According to r2SCAN meta-GGA, a CoIr(10$\bar{1}$1) slab [R$\bar{3}$m] (9.1 Å film) (remark: doubtful: the cells may differ in a second way, such as a distortion that only some of them made, so their differences needn't come from the stated change) has a surface energy of 2.4 J/m2.
According to SevenNet-l3i5 (machine-learned potential), an InNTi$_{2}$(10$\bar{1}$0) slab [P6$_{3}$/mmc] (7.9 Å film) has a surface energy of 1.5 J/m2.
According to DFT (PBEsol), a CdMg$_{2}$Se$_{4}$Zn(010) slab [Cm] (4.2 Å film) has a surface energy of 0.3 J/m2.
According to DFT (PBEsol), a GePtSn(110) slab [F$\bar{4}$3m] (6.6 Å film) has a surface energy of 0.8 J/m2.
At the HSE06 hybrid DFT level, a CaGa$_{4}$Ir(001) slab [Pmma] (20.7 Å film) (remark: doubtful: it includes the strain energy of another functional's geometry) shows a surface energy of 1.1 J/m2.
At the r2SCAN meta-GGA level, the (10-10) surface of Cd5ZnTe6 [P31m] (6.8 Å film) shows a surface energy of 0.3 J/m2.
At the optB88-vdW level, a CrNi$_{4}$(110) slab [I4/m] (3.9 Å film) (remark: doubtful: it includes the strain energy of another functional's geometry) shows a surface energy of 3.0 J/m2.
According to PET-OMat-S (machine-learned potential), a zircon-type ytterbium vanadate(100) slab (10.5 Å film) has a surface energy of 0.5 J/m2.
At the r2SCAN meta-GGA level, the (10-11) surface of Cu3Ge [P63/mmc] (12.2 Å film) shows a surface energy of 1.3 J/m2.
According to r²SCAN+D3(BJ), a MgN$_{2}$Zn$_{2}$(10$\bar{1}$1) slab [P$\bar{3}$m1] (5.1 Å film) has a surface energy of 1.3 J/m2.
At the HSEsol level, the (110) surface of PtGe$_{2}$ (platinum digermanide) [Pnnm] (12.7 Å film) (remark: doubtful: it includes the strain energy of another functional's geometry) shows a surface energy of 1.0 J/m2.
At the MACE-MPA-0 (machine-learned potential) level, a Co$_{4}$Fe$_{5}$(110) slab [I4/mmm] (11.9 Å film) shows a surface energy of 2.4 J/m2.
According to DFT (PBEsol), an Al$_{4}$Ir$_{2}$NiRu(110) slab [P4mm] (6.3 Å film) has a surface energy of 2.3 J/m2.
According to HISS, a MoPt$_{4}$(100) slab [I4/m] (6.2 Å film) (remark: doubtful: it includes the strain energy of another functional's geometry) has a surface energy of 2.9 J/m2.
According to r2SCAN meta-GGA, the (11-20) surface of ScSe [P-6m2] (5.4 Å film) has a surface energy of 0.9 J/m2.
At the MACE-MPA-0 (machine-learned potential) level, the (100) surface of CaNi2Ga2 [I4/mmm] (8.1 Å film) shows a surface energy of 1.0 J/m2.
At the HSE06 hybrid DFT level, a HOSeY(100) slab [P2$_{1}$/m] (20.6 Å film) shows a surface energy of 0.5 J/m2.
According to HSE06 hybrid DFT, a Co$_{2}$RuSc$_{3}$Sn$_{3}$(10$\bar{1}$0) slab [P$\bar{6}$2m] (19.2 Å film) (remark: doubtful: it includes the strain energy of another functional's geometry) has a surface energy of 1.3 J/m2.
According to DFT-LDA, the (11-20) surface of RbLi2BiCl6 [R-3] (9.9 Å film) (remark: doubtful: it includes the strain energy of another functional's geometry) has a surface energy of 0.3 J/m2.
According to WC, an AlCo$_{2}$W(110) slab [P4/mmm] (7.6 Å film) (remark: doubtful: it includes the strain energy of another functional's geometry) has a surface energy of 3.0 J/m2.
At the DFT (PBEsol) level, an O$_{2}$Y(010) slab [C2/m] (5.6 Å film) shows a surface energy of 1.4 J/m2.
At the r²SCAN+D3(BJ) level, a HfIn$_{2}$O$_{5}$(001) slab [Cmcm] (10.7 Å film) shows a surface energy of 1.4 J/m2.
At the PET-OMat-S (machine-learned potential) level, an Au$_{2}$CuTi(110) slab [P4/mmm] (6.3 Å film) shows a surface energy of 1.3 J/m2.
At the DFT (PBEsol) level, a Ca$_{3}$RhSr(001) slab [P$\bar{1}$] (7.0 Å film) shows a surface energy of 0.5 J/m2.
According to MACE-MPA-0+D3(BJ) (machine-learned potential), an AlBiCa$_{2}$O$_{6}$(010) slab [P2$_{1}$/c] (8.4 Å film) has a surface energy of 1.2 J/m2.
According to DFT (PBEsol), a Co$_{5}$FeZn$_{2}$(100) slab [I4/mmm] (5.9 Å film) has a surface energy of 2.3 J/m2.
According to PET-OMAD-S (machine-learned potential), an AgPt$_{4}$Zn$_{5}$(101) slab [P4/mmm] (8.4 Å film) has a surface energy of 1.7 J/m2.
According to DFT (PBEsol), an AlN$_{2}$SiTi$_{4}$(11$\bar{2}$0) slab [P$\bar{6}$m2] (7.4 Å film) has a surface energy of 2.4 J/m2.
According to DFT (PBEsol), the (110) surface of Rh4Ni [I4/m] (12.5 Å film) has a surface energy of 3.0 J/m2.
According to PET-MAD-S 1.6 (machine-learned potential), a MoP$_{2}$V(10$\bar{1}$0) slab [P$\bar{3}$m1] (5.4 Å film) has a surface energy of 1.6 J/m2.
At the PET-OMat-S (machine-learned potential) level, a CoFe$_{2}$Ni$_{2}$(0001) slab [R$\bar{3}$m] (10.1 Å film) shows a surface energy of 1.8 J/m2.
According to r2SCAN meta-GGA, a tysonite-type bismuth fluoride(0001) slab (3.6 Å film) has a surface energy of 0.4 J/m2.